First-principles data

Experimentally, LaAsO4 (P21/c) has a formation enthalpy of -1556.9 kJ/mol (298 K). DFT (r2SCAN) predicts that tetragonal LaAsO<sub>4</sub> (lanthanum orthoarsenate) [I4<sub>1</sub>/amd] has an E<sub>form</sub> of -2.59 eV atom⁻¹.
r2SCAN+rVV10 gives rhombohedral CaLaAsSe [R3m] a bulk elastic modulus of 58 GPa.
DFT (r2SCAN) predicts that FeNi2Al3 [P4/mmm] has an ε<sub>2</sub> at 3 eV excluding the intraband (Drude) term of 7.8 and an ε<sub>2</sub> at 5 eV excluding the intraband (Drude) term of 9.0.
r2SCAN+U predicts that CsPb2CeCl8 [P2/m, no. 10] has a net spin moment of 0.08 μB/atom.
r2SCAN+rVV10 predicts that orthorhombic CH<sub>3</sub>N<sub>2</sub>ORb [Pbca] has a principal component of the electric field gradient at the rubidium site of -3.44 ×10²¹ V/m², an EFG asymmetry parameter η at the Rb site of 1, a Rb quadrupolar coupling constant C<sub>Q</sub> (absolute value) of 11.1 MHz, a position of the highest-frequency peak in the rubidium NQR spectrum of 6.40 MHz, a principal component of the electric field gradient at the carbon site of 2.83 ×10²¹ V/m² and an EFG asymmetry parameter η at the C site of 0.75.
DFT (r2SCAN) gives tetragonal K<sub>2</sub>ZnP<sub>2</sub>O<sub>7</sub> (dipotassium zinc diphosphate) [P4<sub>2</sub>/mnm] a number of 2p electrons per oxygen atom in filled states of 5.1 and a normalized first moment of the occupied O 2p projected density of states about the VBM of -2.71 eV.
DFT (r2SCAN) gives rhombohedral Y<sub>2</sub>Pd<sub>2</sub>Cu<sub>15</sub> [R-3m] a g(E<sub>F</sub>) of 0.34 per eV per atom.
r2SCAN+U gives rhombohedral CdPuF<sub>6</sub> [R-3m] a V/N of 21.0 Å³ per atom.